Formula  Space group  Case  Functional  Remark  Shortest Sn–X distance (X in the first shell) [Å]  Maximum first-shell Sn–neighbour separation r_max [Å]
SnGeSi10  No. 8  -  GGA-PBE  -  2.527  2.579
Ni3Cu3Sn2  No. 6  -  GGA-PBEsol  -  2.617  2.733
WRe2SnTe8  No. 6  -  PBE+D3(BJ)  -  2.863  3.486
Ag3Zn3Sn2  No. 6  -0.5% biaxial strain in the (010) plane  r²SCAN  doubtful: the cell may not be fully relaxed  2.875  3.268
GeSn2N4  No. 6  -  GGA-PBEsol  -  2.007  2.115
HfZr2SnS8  No. 12  -  GGA-PBE  -  2.605  2.609
H4SnN2F2  No. 12  -  r2SCAN+D3(BJ)  -  2.021  2.150
CuIn2Sn2  No. 15  -  GGA-PBEsol  -  2.718  3.236
Sr2HfSnO6  No. 12  -  GGA-PBE  -  2.085  2.091
SiSn  No. 8  -  r²SCAN  -  2.597  2.822
Sn3CdO4  No. 12  -  rev-vdW-DF2  -  2.163  2.429
Si6Ge5Sn  No. 8  -  GGA-PBE  -  2.549  2.643
SnGe2Si3N8  No. 5  -  r²SCAN  -  1.980  1.988
Sn3GeSi2N8  No. 6  -  GGA-PBEsol  -  1.982  2.085
Cu2ZnSnSSe3  No. 8  -  GGA-PBEsol  -  2.479  2.583
Ge3Sn  P21/m  -  r²SCAN  -  2.586  2.723
SnSiGe2O8  No. 10  -  GGA-PBE  -  2.016  2.115
TiMo2SnSe8  No. 12  -  GGA-PBEsol  -  2.738  2.756
SnSi5Ge6  C2  -  GGA-PBEsol  -  2.588  2.601
WVSn2S8  No. 12  -  GGA-PBEsol  -  2.601  2.635
Sn7ZnO8  No. 8  -  rev-vdW-DF2  -  2.142  2.399
MoSn2S6  C2/m  -  rev-vdW-DF2  -  2.560  2.630